{"formula": "tetragonal K7Li4Ca4Ag4", "sg": "I4/mmm", "xc": "time-dependent r2SCAN", "TDDFT principal electron energy-loss peak position [eV]": 4}
{"formula": "orthorhombic Os2Rh", "sg": "Cmcm", "xc": "time-dependent LDA", "TDDFT principal electron energy-loss peak position [eV]": 31.7}
{"formula": "tetragonal RbMgBr3", "sg": "P4/mbm", "xc": "time-dependent LDA", "TDDFT principal electron energy-loss peak position [eV]": 20.0}
{"formula": "tetragonal RhIr", "sg": "P4/mmm", "xc": "time-dependent r2SCAN", "TDDFT principal electron energy-loss peak position [eV]": 33.9}
{"formula": "Be2B2C", "sg": "R-3m", "xc": "time-dependent LDA", "TDDFT principal electron energy-loss peak position [eV]": 24.4}
{"formula": "orthorhombic Mo2ReAlSi5", "sg": "Fmm2", "xc": "time-dependent LDA", "TDDFT principal electron energy-loss peak position [eV]": 21.5}
{"formula": "trigonal Li5S2Br", "sg": "P3m1", "xc": "time-dependent LDA", "TDDFT principal electron energy-loss peak position [eV]": 16.7}
{"formula": "K2WCl6", "sg": "I4/mmm", "xc": "time-dependent LDA", "TDDFT principal electron energy-loss peak position [eV]": 23.2}
{"formula": "trigonal Os4B4H", "sg": "P-3m1", "xc": "time-dependent r2SCAN", "TDDFT principal electron energy-loss peak position [eV]": 29.3}
{"formula": "tetragonal Mg2Ir5BeB2", "sg": "P4/mbm", "xc": "time-dependent r2SCAN", "TDDFT principal electron energy-loss peak position [eV]": 25.9}
{"formula": "hexagonal Tc3Pt4B5", "sg": "P-6m2", "xc": "time-dependent LDA", "TDDFT principal electron energy-loss peak position [eV]": 28.4}
{"formula": "cubic LiRaCl3", "sg": "Pm-3m", "xc": "time-dependent LDA", "TDDFT principal electron energy-loss peak position [eV]": 23.2}
{"formula": "orthorhombic Sr2Si5N8", "sg": "Pmn21", "xc": "time-dependent r2SCAN", "TDDFT principal electron energy-loss peak position [eV]": 26.2}
{"formula": "trigonal RuIrBeO", "sg": "P3m1", "xc": "time-dependent r2SCAN", "TDDFT principal electron energy-loss peak position [eV]": 30.9}
{"formula": "orthorhombic Tc2BeB", "sg": "Amm2", "xc": "time-dependent LDA", "TDDFT principal electron energy-loss peak position [eV]": 26.6}
{"formula": "rhombohedral Be4AlC3", "sg": "R-3m", "xc": "time-dependent LDA", "TDDFT principal electron energy-loss peak position [eV]": 22.2}
{"formula": "trigonal Li2Mg4S5", "sg": "P-3m1", "xc": "time-dependent LDA", "TDDFT principal electron energy-loss peak position [eV]": 17.1}
{"formula": "Nb2CS MAX phase", "sg": "P63/mmc", "xc": "time-dependent LDA", "TDDFT principal electron energy-loss peak position [eV]": 23.6}
{"formula": "PbCl2-type thorium disulfide", "xc": "time-dependent LDA", "TDDFT principal electron energy-loss peak position [eV]": 26.5}
{"formula": "diaspore (AlO(OH))", "sg": "Pnma", "xc": "time-dependent r2SCAN", "TDDFT principal electron energy-loss peak position [eV]": 26.1}
{"formula": "W4Tc", "sg": "I4/m", "xc": "time-dependent LDA", "TDDFT principal electron energy-loss peak position [eV]": 25.8}
{"formula": "LiAlS2", "sg": "R-3m", "xc": "time-dependent LDA", "TDDFT principal electron energy-loss peak position [eV]": 19.2}
{"formula": "EuS2", "sg": "P21/c", "xc": "time-dependent LDA", "TDDFT principal electron energy-loss peak position [eV]": 18.9}
{"formula": "hexagonal ScRh6P4", "sg": "P-6m2", "xc": "time-dependent LDA", "TDDFT principal electron energy-loss peak position [eV]": 23.8}
{"formula": "Os4Rh3B4", "sg": "Fmmm", "xc": "time-dependent LDA", "TDDFT principal electron energy-loss peak position [eV]": 29.6}
{"formula": "CN", "sg": "Pnnm", "xc": "time-dependent LDA", "TDDFT principal electron energy-loss peak position [eV]": 32.9}
{"formula": "Mo2Os7C", "sg": "P-6m2", "xc": "time-dependent r2SCAN", "TDDFT principal electron energy-loss peak position [eV]": 30.1}
{"formula": "monoclinic AlWO4", "sg": "C2/m", "xc": "time-dependent LDA", "TDDFT principal electron energy-loss peak position [eV]": 26.4}
{"formula": "MnRu", "sg": "Pm-3m", "xc": "time-dependent r2SCAN", "TDDFT principal electron energy-loss peak position [eV]": 27.4}
{"formula": "thiospinel CuIr2S4", "xc": "time-dependent r2SCAN", "TDDFT principal electron energy-loss peak position [eV]": 23.2}
{"formula": "cubic Cs2WBr6 (cesium hexabromotungstate(IV))", "sg": "Fm-3m", "xc": "time-dependent LDA", "TDDFT principal electron energy-loss peak position [eV]": 20.6}
{"formula": "B19 MoRh", "xc": "time-dependent r2SCAN", "TDDFT principal electron energy-loss peak position [eV]": 27.5}